Zn$_{3}$SSe$_{2}$ (11-20) surface in P3m1, trigonal, d$_{slab}$ = 8.0 Å by HSE06@PBE → computed minimum vertical band gap 2.992 eV
MgO in Fm-3m, (001) surface, 12.7 Å film by DFT-PBE → ionization potential (IP) 5.23 eV; vs expt.: MgO (Fm-3m): ionisation energy = 6.7 eV (MIES)